DFT results

formula; symmetry; theory; enthalpy of formation [eV atom⁻¹]
GaSi₃Sr₂Zn₄; No. 115; DFT (r2SCAN); -0.4
LiLa4Mn3O12; P-1; r2SCAN+U; -3.0
Ca₃Ga₄La; No. 123; DFT (r2SCAN); -0.5
BaLaAgS3; Cmcm; r2SCAN+rVV10; -2.0
GaMgRh₄Sc₂; No. 123; DFT (r2SCAN); -0.9
Cu₄Pt₃; No. 148; DFT (r2SCAN); -0.1
Ge₂LiSm; No. 62; DFT (r2SCAN); -0.7
AgBa₁₂Pd₆; No. 204; DFT (r2SCAN); -0.4